* amorphous HfO2 with 6.7 F per nm², surface Hf atom (bonded to 5 O, F and H; 3.4 Å below the adsorbate-free surface's top heavy atom) beside intact adsorbed SiHMe3, coverage 0.84 per nm²: r2SCAN ΔSCF on r2SCAN+rVV10 geometries (remark: its lab check passed, but had no case like this; one small patch, and a learned potential made the glass; the surface is metastable, as it has a lower form; its calibration, in a metal, may not carry over; less sure for a transition metal in a compound) binding energy E_b of the hafnium 4f7/2 level with respect to the vacuum level of the surface without adsorbates (calibrated to one measured line) 22.51 eV